Simulation summary

Sn2Ni4Mg3 (P-3m1) | r²SCAN | states at the Fermi level per eV per atom of its element (Ni 3d): 0.53 | states at the Fermi level per eV per atom of its element (Sn 5s): 0.050 | states at the Fermi level per eV per atom of its element (Sn 5p): 0.44
Ba4RhTi3O12 (P3m1) | r²SCAN | states at the Fermi level per eV per atom of its element (Ba 5d): 0.025 | states at the Fermi level per eV per atom of its element (Rh 4d): 2.10 | states at the Fermi level per eV per atom of its element (Ti 3d): 0.028 | states at the Fermi level per eV per atom of its element (O 2p): 0.15
Ir6Ni2Mn (P-1) | r²SCAN | states at the Fermi level per eV per atom of its element (Mn 3d): 0.45 | states at the Fermi level per eV per atom of its element (Ni 3d): 0.89 | states at the Fermi level per eV per atom of its element (Ir 5d): 0.85
AgIr4Y5 (P4/mmm) | r²SCAN | states at the Fermi level per eV per atom of its element (Y 4d): 0.29 | states at the Fermi level per eV per atom of its element (Ir 5d): 0.21 | states at the Fermi level per eV per atom of its element (Ag 4d): 0.041
AlZn12Ag6 (R-3) | r²SCAN | states at the Fermi level per eV per atom of its element (Ag 4d): 0.029 | states at the Fermi level per eV per atom of its element (Zn 3d): 0.004 | states at the Fermi level per eV per atom of its element (Al 3p): 0.17
PtPdSb4 (P21/c) | r²SCAN | states at the Fermi level per eV per atom of its element (Pd 4d): 0.079 | states at the Fermi level per eV per atom of its element (Pt 5d): 0.079 | states at the Fermi level per eV per atom of its element (Sb 5s): 0.023 | states at the Fermi level per eV per atom of its element (Sb 5p): 0.21
Mn4Ti5 (P-3m1) | r²SCAN | states at the Fermi level per eV per atom of its element (Ti 3d): 0.67 | states at the Fermi level per eV per atom of its element (Mn 3d): 0.71
In8PtSc2 (P4/mmm) | r²SCAN | states at the Fermi level per eV per atom of its element (Sc 3d): 0.64 | states at the Fermi level per eV per atom of its element (Pt 5d): 0.19 | states at the Fermi level per eV per atom of its element (In 5s): 0.10 | states at the Fermi level per eV per atom of its element (In 5p): 0.22